A missing Sr atom (VSr) in SrCaTeSe [R3m, no. 160] was studied in r2SCAN+rVV10 with HSE06 band edges, where its luminescence band width at room temperature for capture of an electron by the defect with charge -1 equals 0.33 eV. A Li substitutional on Zn (LiZn) in ZnAl₁₀O₁₆ [R3m, no. 160] was studied in r2SCAN with HSE06 band edges (remark: further charges may be stable), where its luminescence band width at room temperature for capture of an electron by the defect with charge 0 equals 0.79 eV. Within r2SCAN with HSE06 band edges, In on Bi's site in Bi3In5S12 [C2/m] (site 4i at 0.45 0 0.29) (remark: further charges may be stable) is found to have a spectral width of the emission at room temperature (h⁺ capture, initial q = -2) of 0.36 eV. Within r2SCAN with HSE06 band edges, a missing O atom (VO) in magnesium niobate [Pbcn, no. 60] (8d site (0.08, 0.12, 0.59)) (remark: further charges may be stable) is found to have a spectral width of the emission at room temperature (h⁺ capture, initial q = +1) of 0.68 eV. Within r2SCAN with HSE06 band edges, a N substitutional on O (NO) in Ruddlesden-Popper SrLa₂Al₂O₇ (4e (0, 0, 0.3)) (remark: further charges may be stable) is found to have a luminescence band width at room temperature for capture of an electron by the defect with charge 0 of 0.60 eV. Within r2SCAN with HSE06 band edges, a Ni substitutional on Ga (NiGa) in HgGa₄P₄Se [R3m, no. 160] (3a site at (0, 0, 0.59)) is found to have a spectral width of the emission at room temperature (h⁺ capture, initial q = -2) of 0.25 eV. Within hybrid DFT (HSE06), N on O's site in β-Sr2SiO4 [P21/c] (site 4e at 0.29 0.0 0.57) is found to have a luminescence band width at room temperature for capture of an electron by the defect with charge 0 of 0.76 eV. A Nb-on-In antisite (NbIn) in wolframite indium niobate was studied in hybrid DFT (HSE06), where its spectral width of the emission at room temperature (h⁺ capture, initial q = +1) equals 0.69 eV. Within r2SCAN with HSE06 band edges, a missing La atom (VLa) in La(CN₂)Cl [P2₁/m, no. 11] is found to have a luminescence band width at room temperature for capture of an electron by the defect with charge -2 of 0.51 eV. Interstitial Cu in beta-SrCN2 [R-3m] was studied in r2SCAN with HSE06 band edges (remark: further charges may be stable), where its spectral width of the emission at room temperature (h⁺ capture, initial q = -1) equals 0.65 eV. A Pr substitutional on Cd (PrCd) in CsNiCl3-type cesium cadmium bromide was studied in r2SCAN+rVV10 with HSE06 band edges, where its spectral width of the emission at room temperature (h⁺ capture, initial q = 0) equals 0.61 eV. Within r2SCAN with HSE06 band edges, O vacancy in ZnInGaO4 [R3m] (site 3a at 0 0 0.36) (remark: further charges may be stable) is found to have a spectral width of the emission at room temperature (h⁺ capture, initial q = 0) of 0.56 eV.